1. adsorbed Al(N(CH3)2)3Cl on the Al–Rh-terminated (110) surface of RhAl: optB88-vdW//rev-vdW-DF2 (remark: the same calculation in rev-vdW-DF2 missed its lab check) formation energy (against Al(s), CH4(g), NH3(g), HCl(g) and H2(g)) 0.68 eV
2. the gas-phase reaction Al(C2H5)2(dmap) → Al(CH3N(CH3)CHCH(CH3)O)(C2H5) + C2H6, dmap: 1-dimethylamino-2-propoxide: PBE0-D3(BJ) magnitude of the transition state's imaginary frequency 601 cm-1, C-H distance in the transition state (breaking bond) 1.765 Å, Al-C distance in the transition state (breaking bond) 2.25 Å, C-H distance in the transition state (forming bond) 1.264 Å
3. Sn-doped, O-deficient polar orthorhombic Pca2_1 HfO2 with Sn on 6.25% of cation sites and uncompensated vacancies on 3.12% of O sites, zero stress, single Hf30Sn2O62 SQS cell, homogeneous polarization switching with polar and spacer layers interchanged: r²SCAN+rVV10 (remark: not checked against measurements; another path to the same state is lower) switching barrier 92.7 meV per formula unit
4. the reaction CCHCHCCHC* → CCHCHC* + CHC* on Ru(0001) precovered with 9.8 O per nm², 1.02 nm² cell: rev-vdW-DF2 (remark: the layer rearranges into a higher form than its reference, and a lower one may exist; the barrier may be too low, as DFT didn't follow the whole path) C-C distance in the transition state (breaking bond) 2.14 Å, magnitude of the transition state's imaginary frequency (rigid slab) 120 cm-1, net Bader charge on the adsorbate in the transition state -0.88 e, zero-point correction to the forward barrier -0.09 eV